Computed values

Crystal, Space group, Functional, Remark, Highest-frequency Γ mode without LO–TO splitting [1/cm]
Mn₂CrV₃(PO₄)₆, P1, r2SCAN+U, without LO-TO splitting, 1225
RbAlAs₂O₇, P-1, r2SCAN, without LO-TO splitting, 996
NiSi₂P₃, Imm2, r2SCAN, without LO-TO splitting, 517
TaPd₂, Immm, r2SCAN, without LO-TO splitting, 205
CaAuF₄, I4/mcm, r2SCAN, without LO-TO splitting, 473
Cd₂Sn₂Sb₃As, C2, r2SCAN+rVV10, without LO-TO splitting, 212
weberite-type La₃TaO₇, -, r2SCAN, has imaginary modes; without LO-TO splitting, 843
MnSeO₃ (manganese selenite), P2₁/c, r2SCAN+U, without LO-TO splitting, 880
SrCaZnSbP, Cmc21, r2SCAN+rVV10, without LO-TO splitting, 321
CsLiCl₂, C2/c, r2SCAN+rVV10, without LO-TO splitting, 430
Ca₄Nb₂O₉, P2₁/c, r2SCAN, without LO-TO splitting, 796
CaCu₂O₄, I4₁/amd, r2SCAN, has imaginary modes; without LO-TO splitting, 679
NaLiNb2O4, P-3m1, r2SCAN, without LO-TO splitting, 707
LiTlHPO₃, C2, r2SCAN+rVV10, without LO-TO splitting, 2349
Bi₂MgO₄, C2/m, r2SCAN, without LO-TO splitting, 535
Mg₂ZnO₃, Cmc2₁, r2SCAN, without LO-TO splitting, 561
Au2TeS, Cm, r2SCAN+rVV10, without LO-TO splitting, 315
cubic NiP2, Pa-3, r2SCAN, without LO-TO splitting, 497
SrZrO3, Pnma, r2SCAN, without LO-TO splitting, 787
Sr2GaSbS5, Cmc21, r2SCAN, has imaginary modes; without LO-TO splitting, 383
C₂H₆O₂, P2₁2₁2₁, r2SCAN+rVV10, without LO-TO splitting, 3340
ZnSn(SO₄)₂, R-3, r2SCAN, has imaginary modes; without LO-TO splitting, 1134
CaPd₃Ti₄O₁₂, Im-3, r2SCAN, has imaginary modes; without LO-TO splitting, 686
Ca₂TaN₃, Cmce, r2SCAN, has imaginary modes; without LO-TO splitting, 986
Ca₂MnO₄ (dicalcium manganate), Cmce, r2SCAN+U, without LO-TO splitting, 838
Cs₃AlTe₃, P2₁/c, r2SCAN+rVV10, without LO-TO splitting, 328
CsLiBr₂, P4/nmm, r2SCAN+rVV10, without LO-TO splitting, 359
CeB₂O₄Cl, P-1, r2SCAN+U, without LO-TO splitting, 1460
Sr₃SiO₅ (tristrontium silicate), P4/ncc, r2SCAN, without LO-TO splitting, 993
CaPtAs, I4₁md, r2SCAN, without LO-TO splitting, 247
CaPt₃P, P4/nmm, r2SCAN, without LO-TO splitting, 466
vacancy-ordered double perovskite cesium hexachlorotitanate, -, r2SCAN+rVV10, without LO-TO splitting, 326